Computed values

At the HSE06 level, an Ag1 Al1 Co1 Ti1(110) slab [P4mm] (4.0 Å thick film) (remark: doubtful: it includes the strain energy of another functional's geometry) shows a surface energy γ of 1.5 J/m^2.

According to r²SCAN, a neutral vacancy on the Ta sublattice (VTa) (site 3 of 3) in Mo6 Ta5 Zr1 [C2/m] (24-atom supercell, referenced to the pure elements) has a formation enthalpy of 4.9 eV.

At the HSE06 level, a neutral O interstitial defect (Oᵢ) in Au3 Ba2 Ca1 Sn4 [P4̄m2] (30-atom supercell, referenced to the pure elements) (remark: doubtful: it includes the strain energy of another functional's geometry) shows a formation enthalpy of -2.9 eV.

At the r²SCAN level, the (110) face of NiMoO₄ (nickel molybdate) [Cmcm] (9.4 Å thick film) shows a maximum atom-resolved spin moment of 1.712 μB.

At the PBEsol level, a neutral vacancy on the Fe sublattice (VFe) (4-fold site) in inverse spinel nickel ferrite [Imma] (cell size N_atoms = 28) (remark: doubtful) shows an electronic DOS in a window of about ±0.4 eV centered on the Fermi energy of 0.491 states/eV per atom, a spin polarization ratio near the Fermi energy of -89.78 %, a net magnetic moment of the simulation cell (spin only) of 14 μB and a maximum atom-resolved spin moment of 3.345 μB.

At the HSE06 level, a Fe1 Pd1 Rh1(110) slab [P4/nmm] (5.7 Å thick film) shows an electronic DOS in a window of about ±0.2 eV centered on the Fermi energy of 0.416 states/eV per atom, a spin polarization ratio near the Fermi energy of -51.66 % and a maximum atom-resolved spin moment of 3.659 μB.

At the PBEsol level, Cu-site Mo (MoCu) in delafossite LaCuO₂ (sublattice concentration 1/8) (remark: doubtful) shows a calculated largest spacing between adjacent energy levels near the Fermi level of 0.586 eV.

According to r²SCAN, Au2 Co1 In3 Ni4 [Pm] has an average volume per atom of 16 A^3/atom.

According to mTASK, a neutral vacancy on the Ag sublattice (VAg) (site 3 of 4) in Ag7 Au4 Sb1 [C2/m] (cell size N_atoms = 36) has an electronic DOS in a window of about ±0.4 eV centered on the Fermi energy of 0.234 states/eV per atom.

At the PBEsol level, ordered Y₄In₁.₅Ga₀.₅O [Pm] shows an average volume per atom of 25 A^3/atom.

According to PBEsol, a Sb1 Te1 U1(100) slab [P4/nmm] (6.4 Å thick film) has a magnetization M of 0.8 μ_B/atom.

According to optB88-vdW, Mg-site Ru (Ru_Mg) in cubic spinel MgV₂O₄ (sublattice concentration 1/4) (remark: not the ground state; doubtful: it includes the strain energy of another functional's geometry) has an energy of substitution of 6.8 eV.

At the MACE-MPA-0 (machine-learned potential) level, Mo8 Nb3 W1 [Immm] shows a Hill-averaged shear modulus G_H of 110.9 GPa, an E_Hill of 296.2 GPa, a Voigt-Reuss-Hill Poisson ratio ν_VRH of 0.336, an aggregate compressional wave velocity V_P of 6.545 km/s, a transverse acoustic velocity v_T in polycrystalline form of 3.254 km/s and a Debye temperature from elastic constants of 429.2 K.

According to r²SCAN+D3(BJ)-ATM, a Cs1 I1 O6 Pd1(112̄0) slab [P312] (10.3 Å thick film) has an electron affinity of 5.6 eV.

At the r²SCAN level, a Ni1 Sb1 Sn1(110) slab [Pmn2₁] (8.7 Å thick film) shows an electronic DOS in a window of about ±0.2 eV centered on the Fermi energy of 0.427 states/eV per atom.

According to HSE06, Al-site Ge (GeAl) (5-fold site) in Ag3 Al8 Y3 [C2/m] (sublattice concentration 1/16) has an electronic DOS in a window of about ±0.4 eV centered on the Fermi energy of 0.320 states/eV per atom.